Computed values

compound; case; method; remark; result
benzotriazole adsorbed on 4H-SiC(0001), with one OH on each top Si atom; coverage 1.02 per nm², intact; r2SCAN+rVV10; "not checked against measurements; an idealized termination"; adsorption energy (negative if bound) -0.72 eV
atomic S adsorbed on Si0.5Ge0.5(100)-(2×1), with one H on each dimer atom; 0.82 adsorbates per nm²; rev-vdW-DF2//r2SCAN+rVV10; "not checked against measurements; one random arrangement of the alloy; a bond of the surface opens"; adsorption energy (negative if bound) -4.26 eV
aniline adsorbed on α-cristobalite SiO2(101) with 4.9 single silanols per nm²; adsorbed without dissociation, 0.61/nm²; RPBE-D3//r2SCAN+rVV10; the same calculation in r2SCAN+rVV10 missed its lab check; adsorption energy (negative if bound) -0.78 eV
dicobalt hexacarbonyl tert-butylacetylene adsorbed on Si(100)-(2×1), with one Cl on each dimer atom; coverage 0.42 per nm², intact; rev-vdW-DF2//r2SCAN+rVV10; not checked against measurements; adsorption energy (negative if bound) -0.55 eV
InEt3 adsorbed on bare wurtzite ZnO(10-10); adsorbed without dissociation, 0.75/nm²; r2SCAN+rVV10; "not checked against measurements; partly dissociated, with a bond stretched by over 18%; at best metastable, as a reacted form is lower in r2SCAN+rVV10"; adsorption energy (negative if bound) -2.33 eV
HfF4 on a-Si3N4 with 4.3 NH2 and 4.3 NH per nm²; adsorbed without dissociation, 0.86/nm²; RPBE-D3//r2SCAN+rVV10; "not checked against measurements; one small patch, and a learned potential made the glass; the surface is metastable, as it has a lower form"; adsorption energy (negative if bound) -1.74 eV
C2H6 on clean β-Ga2O3(010); adsorbed without dissociation, 0.73/nm²; HSE06-D3//r2SCAN+rVV10; the surface is metastable, as it has a lower form; adsorption energy (negative if bound) -0.57 eV
benzene adsorbed on bare Co(0001); adsorbed without dissociation, 1.19/nm²; vdW-DF2; the same calculation in r2SCAN+rVV10 missed its lab check; adsorption energy (negative if bound) -0.46 eV
1,3-dimethylimidazol-2-ylidene adsorbed on hydroxylated anatase TiO2(001), with 4.7 terminal OH per nm²; coverage 0.78 per nm², intact; RPBE-D3//r2SCAN+rVV10; "not checked against measurements; the real surface's reconstruction is left out; at best metastable, as a reacted form is lower in r2SCAN+rVV10"; adsorption energy (negative if bound) -1.44 eV
C2H6 adsorbed on bare MgO(100); coverage 0.71 per nm², intact; HSE06-D3//r2SCAN+rVV10; -; adsorption energy (negative if bound) -0.35 eV
adsorbed SiCl3I on Si–Ti-terminated C54-TiSi2(131) (lattice constants ordered a < b < c); -; optB88-vdW//rev-vdW-DF2; "the same calculation in rev-vdW-DF2 missed its lab check; an adsorbate has partly split; some starts fell apart, so it may be short-lived"; "adsorption energy (negative if bound) -2.38 eV; formation energy (against HCl(g), SiH4(g), HI(g) and H2(g)) -5.47 eV"
GaCl3 on the hydroxylated (-111) facet of monoclinic-phase HfO2 bearing both terminal (2.3 nm⁻²) and bridging (2.3 nm⁻²) OH; adsorbed without dissociation, 0.76/nm²; rev-vdW-DF2//r2SCAN+rVV10; "not checked against measurements; counts from the monomer, though the vapour can be largely dimers"; adsorption energy (negative if bound) -2.28 eV